DFT results

Compound; Symmetry; System; Theory; Remark; Result
β-Si₃N₄(0001) with 6.0 NH₂/nm² and 6.0 NH/nm²; -; "band of the twist of NH2 bonded to Mo and Si (mixed with the wag of NH2 bonded to Mo and Si; one mode per cell) at the reacting site after the step Mo(CO)6 → Mo(CO)5* + CO, A_cell = 1.5 nm²"; r2SCAN+rVV10; "such values missed their lab check in r2SCAN+rVV10; the product may have lower forms"; band position (harmonic approximation) 1086 cm⁻¹
4H-silicon carbide; P6₃mc; nearest-neighbor Cᵢ–Oᵢ pair, 4H polytype, charge +2, Cs symmetry, local vibrational mode: the 3rd highest of 6 found about its light atoms; DFT-r2SCAN; further local modes may be missing; "harmonic wavenumber ν̃ 1052 cm⁻¹; vibrational frequency in the harmonic approximation with the defect's C labelled as ¹³C rather than ¹²C 1049 cm⁻¹; harmonic LVM frequency with the defect's ¹⁶O replaced by ¹⁸O 1012 cm⁻¹"
C; Fd-3m; As on C's site next to interstitial C, charge 0, Cs symmetry, local vibrational mode: the 3rd highest of 4 found about its light atoms; DFT-r2SCAN; "the defect's name may not fit its relaxed structure; the defect has a further local mode, which wasn't calculated"; "harmonic wavenumber ν̃ 1466 cm⁻¹; vibrational frequency in the harmonic approximation with the defect's C labelled as ¹³C rather than ¹²C 1457 cm⁻¹"
alpha-quartz SiO2; P3221; C on Si's site next to Ga on Si's site, charge -1, C1 symmetry, local vibrational mode: the 3rd highest of 5, in a phonon gap; RPBE at r2SCAN's lattice; its lab check passed, but had no case like this; harmonic wavenumber ν̃ 910 cm⁻¹
gaseous ScOCl⁺; -; doublet, cation of: chlorooxoscandium; ωB97X-D3(BJ); -; "harmonic frequency 1 of 3 (lowest to highest) 116 cm⁻¹; harmonic frequency 2 of 3 (lowest to highest) 524 cm⁻¹; harmonic frequency 3 of 3 (lowest to highest) 743 cm⁻¹"
magnesium oxide; -; C_O, charge -2, Oh symmetry, local vibrational mode: the only one, 3-fold degenerate; HSE06 at r2SCAN's lattice; its lab check passed, but had no case like this; harmonic wavenumber ν̃ 786 cm⁻¹
gaseous GeF2Cl⁺; -; singlet, cation of: chlorodifluorogermyl radical; ωB97X-D3(BJ); -; "harmonic frequency 1 of 6 (lowest to highest) 169 cm⁻¹; harmonic frequency 2 of 6 (lowest to highest) 200 cm⁻¹; harmonic frequency 3 of 6 (lowest to highest) 228 cm⁻¹; harmonic frequency 4 of 6 (lowest to highest) 533 cm⁻¹; harmonic frequency 5 of 6 (lowest to highest) 835 cm⁻¹; harmonic frequency 6 of 6 (lowest to highest) 875 cm⁻¹"
2H-molybdenum disulphide; -; nearest-neighbor P_S–Hᵢ pair, 2H polytype, at the measured lattice, charge 0, C3v symmetry, local vibrational mode: the highest of 2, mainly a stretch of P-H; DFT-PBEsol; -; harmonic wavenumber ν̃ 2332 cm⁻¹
gaseous B(OH); -; name: hydroxoboron; ωB97X-D3(BJ); -; "harmonic frequency 1 of 3 (lowest to highest) 578 cm⁻¹; harmonic frequency 2 of 3 (lowest to highest) 1430 cm⁻¹; harmonic frequency 3 of 3 (lowest to highest) 3860 cm⁻¹"
hydroxylated α-Al2O3(0001), with 15.3 bridging OH per nm²; -; "band of the O-H stretch of hydrogen-bonded OH bonded to two Al (the higher in wavenumber of 2 such; one mode per cell) at the reacting site after the step O-H* + MoCl5 → O-MoCl4* + HCl, 1.4 nm² cell"; r2SCAN+rVV10; "such values missed their lab check in r2SCAN+rVV10; the product may have lower forms"; "band position (harmonic approximation) 3639 cm⁻¹; harmonic freq. (deuterated, H → D) 2651 cm⁻¹"
clean Si(001)-2×1; -; "band of the antisymmetric Si-H stretch of SiH2 bonded to Ge and Si (mixed with the Si-H stretch of SiH2 bonded to Si; one mode per cell) at the reacting site after the step Si2H6(g) → Si2H5* + H* (at the two atoms of one dimer (bare Si and bare Ge)), 2.4 nm² cell"; DFT-PBEsol; the product may have lower forms; band position (harmonic approximation) 2147 cm⁻¹
wurtzite GaN; P63mc; Al on Ga's site next to interstitial N, charge -1, C1 symmetry, local vibrational mode: the 2nd highest of 8; DFT-r2SCAN; -; "harmonic wavenumber ν̃ 805 cm⁻¹; harmonic vibrational frequency with the defect's ¹⁴N replaced by ¹⁵N 795 cm⁻¹"